Computed values

According to r²SCAN+U+rVV10 shifted to the HSE06 gap, KPuVCl₆ in P-31c has an E_onset (direct absorption, α = 1/μm) of 2.78 eV, a calculated absorption onset relative to the band gap of 0.02 eV, an E_onset (direct absorption, α = 10/μm) of 5.40 eV, a direct absorption coefficient at 589 nm of 0.00 per μm and a photovoltaic efficiency limit of a 0.5 μm film from direct optical transitions of 5.8 %.